Computed values

Calculations on Pt(111) on Sn-ended CaSnO3(010) (orthorhombic perovskite structure) with r²SCAN+rVV10 with HSE06 band edges yield an n-type barrier height of 1.93 eV.

Calculations on amorphous Ti₀.₉Ta₀.₁O₂.₀₅/GaN with dielectric-dependent PBE0 (remark: a learned potential made the glass) yield a calculated band-gap energy of the gate insulator of 4.655 eV.